DFT results

Task: estimate the DFT (LDA) result for In3GaTe4 (I422) (remark: doubtful: the cell and its end members may not have kept one structure).
Answer: enthalpy of mixing ΔH_mix from the I4/mcm end members InTe and GaTe 25.70 meV per atom